Simulation summary

Calculations on Nb substituting for Bi in rhombohedral BiFeO3 (R3c) (1 in 8) with r²SCAN+rVV10 yield a net spin moment of the cell of 2 μB and a largest spin moment on one atom of 3.864 μB. Calculations on O-site N (6-fold site) in Cd₂CaCs₂O₄ (#12) (sublattice concentration 1/12) with BEEF-vdW yield a net spin moment of the cell of 1 μB and a largest spin moment on one atom of 0.582 μB.